[PBEsol] ordered Si₀.₅Ge₂.₅N₄ in #6, V_Ge⁰ (site 3 of 5), 28 atoms per supercell: total magnetic moment per cell = 4 μ_B, highest spin magnetic moment among all atomic sites = 0.327 μ_B
[r2SCAN+D3(BJ)] anti-K2NiF4-type K₄OBr₂, S_Br, substituted fraction x = 1/10: total magnetic moment per cell = 1 μ_B, highest spin magnetic moment among all atomic sites = 0.209 μ_B
[LDA (VWN)] tetragonal perovskite HfSrO₃, Ta_Sr, substituted fraction x = 1/8: total magnetic moment per cell = 3 μ_B, highest spin magnetic moment among all atomic sites = 1.564 μ_B
[HLE17] ScAl5N6 in P31m, neutral Al vacancy (site 1 of 2), 36-atom cell: total magnetic moment per cell = 3 μ_B, highest spin magnetic moment among all atomic sites = 0.630 μ_B
[PBEsol] beta-Si3N4 in P63/m, Zn substituting for Si, 1 in 12 (remark: doubtful): total magnetic moment per cell = 0.173 μ_B, highest spin magnetic moment among all atomic sites = 0.031 μ_B
[r2SCAN] CoCa₅O₆ in #12, Caᵢ⁰, 36 atoms per supercell: total magnetic moment per cell = 7 μ_B, highest spin magnetic moment among all atomic sites = 2.622 μ_B
[revTPSS] ordered Cs₀.₅K₀.₅CdSb in #164, Sb_Cd⁰, 24 atoms per supercell (remark: doubtful: the moment doesn't fit the electron count, so bands are partly filled on this k-mesh): total magnetic moment per cell = 0.667 μ_B, highest spin magnetic moment among all atomic sites = 0.119 μ_B
[SCAN+rVV10] Sr₄NaB₃N₆ in #229, V_N⁰, 28 atoms per supercell: total magnetic moment per cell = 0.925 μ_B, highest spin magnetic moment among all atomic sites = 0.102 μ_B
[AK13] In4Ga2P5As in Cm, neutral In vacancy (site 1 of 4), 36-atom cell (remark: doubtful: the moment doesn't fit the electron count, so bands are partly filled on this k-mesh): total magnetic moment per cell = 2.334 μ_B, highest spin magnetic moment among all atomic sites = 0.426 μ_B
[PBEsol] AuFr₄Br₃ in #65, V_Br⁰ (site 2 of 2), 32 atoms per supercell: total magnetic moment per cell = 1 μ_B, highest spin magnetic moment among all atomic sites = 0.021 μ_B
[rVV10] hexagonal HgO, Ir_Hg, substituted fraction x = 1/12 (remark: doubtful: the moment doesn't fit the electron count, so bands are partly filled on this k-mesh): total magnetic moment per cell = 1.227 μ_B, highest spin magnetic moment among all atomic sites = 0.683 μ_B
[r2SCAN] rhombohedral FeBiO₃, K_Bi, substituted fraction x = 1/8: total magnetic moment per cell = 2 μ_B, highest spin magnetic moment among all atomic sites = 3.753 μ_B
[HISS] FeNa₂Se₂ in #72, Feᵢ⁰, 30 atoms per supercell (remark: not the ground state): total magnetic moment per cell = 26 μ_B, highest spin magnetic moment among all atomic sites = 3.554 μ_B
[HSE12s] CoRbO₆I in #149, Hᵢ⁰, 27 atoms per supercell: total magnetic moment per cell = 2 μ_B, highest spin magnetic moment among all atomic sites = 1.228 μ_B
[LDA] stannite SnZnAg₂S₄, Ru_Ag, substituted fraction x = 1/10 (remark: doubtful: the run may have ended in a false, metastable or unconverged electronic or spin state): total magnetic moment per cell = 0.007 μ_B, highest spin magnetic moment among all atomic sites = 0.002 μ_B
[PBEsol] BNbO₄ in #216, P_O, substituted fraction x = 1/16: total magnetic moment per cell = 1 μ_B, highest spin magnetic moment among all atomic sites = 0.335 μ_B
[r2SCAN] Fe₃Ti₂Sb₂ in #160, Se_Sb (13-fold site), substituted fraction x = 1/8: total magnetic moment per cell = 15 μ_B, highest spin magnetic moment among all atomic sites = 2.567 μ_B
[r2SCAN+D3(BJ)] SnTiS₄ in #164, V_S⁰ (site 1 of 4), 36 atoms per supercell: total magnetic moment per cell = 2 μ_B, highest spin magnetic moment among all atomic sites = 0.504 μ_B
[r2SCAN+D3(BJ)] CsRbK2OI2 in I4mm, neutral Rb vacancy, 35-atom cell: total magnetic moment per cell = 1 μ_B, highest spin magnetic moment among all atomic sites = 0.516 μ_B
[PBEsol] ordered Mg₀.₇₅Hg₀.₂₅S in #31, P_S (site 1 of 3), substituted fraction x = 1/16: total magnetic moment per cell = 1 μ_B, highest spin magnetic moment among all atomic sites = 0.371 μ_B
[r2SCAN] In2Ga5As6Sb in Cm, neutral H interstitial, 42-atom cell (remark: doubtful): total magnetic moment per cell = 0.498 μ_B, highest spin magnetic moment among all atomic sites = 0.085 μ_B
[r2SCAN+D3(BJ)] Al₂ZnGeN₄ in #121, Bi_Zn, substituted fraction x = 1/5 (remark: doubtful): total magnetic moment per cell = 0.426 μ_B, highest spin magnetic moment among all atomic sites = 0.038 μ_B
[HSE06] Mn₅Si₃ in #193, Co_Mn (15-fold site), substituted fraction x = 1/20 (remark: doubtful: the cells may be in different spin or electronic states, so their differences needn't come from the stated change): total magnetic moment per cell = 64.42 μ_B
[r2SCAN] NbInO₄ in #13, Na_In, substituted fraction x = 1/4 (remark: doubtful): total magnetic moment per cell = 2 μ_B
[r2SCAN] Na2MnSnSe4 in P-4, neutral Na-on-Mn antisite, 32-atom cell: total magnetic moment per cell = 4 μ_B, highest spin magnetic moment among all atomic sites = 4.397 μ_B
[r2SCAN] La2YAlO6 in R-3, Ca substituting for Y, 1 in 4 (remark: doubtful): total magnetic moment per cell = 0.374 μ_B, highest spin magnetic moment among all atomic sites = 0.020 μ_B
[PBEsol] Ca2Ga2O5 in Ima2, Co substituting for Ga (4-fold site), 12.5% Co: total magnetic moment per cell = 4 μ_B, highest spin magnetic moment among all atomic sites = 2.640 μ_B
[r2SCAN+SOC] ordered W₀.₂₅Mo₀.₇₅ in #225, Fe_Mo (next to 4 Mo and 4 W), 16.7% Fe doping (remark: doubtful: the moment doesn't fit the electron count, so bands are partly filled on this k-mesh): total magnetic moment per cell = 2.377 μ_B, highest spin magnetic moment among all atomic sites = 2.647 μ_B, magnitude of the largest atomic orbital magnetic moment = 0.104 μ_B
[LDA] Mn₂MgP₂O₈F₂ in #1, V_F⁰ (next to 1 Mg and 1 Mn), 30 atoms per supercell: total magnetic moment per cell = 17 μ_B, highest spin magnetic moment among all atomic sites = 4.436 μ_B
[TASK] Al₃Ga₂BN₆ in #146, Fe_Ga (site 2 of 2), substituted fraction x = 1/8: total magnetic moment per cell = 5.001 μ_B, highest spin magnetic moment among all atomic sites = 3.996 μ_B
[mTASK] ScFrSe₂ in #194, As_Se, substituted fraction x = 1/16: total magnetic moment per cell = 1 μ_B, highest spin magnetic moment among all atomic sites = 0.346 μ_B
[GAM] CuAu-ordered InCuS₂ in #115, Ti_In, substituted fraction x = 1/8: total magnetic moment per cell = 1.002 μ_B, highest spin magnetic moment among all atomic sites = 0.873 μ_B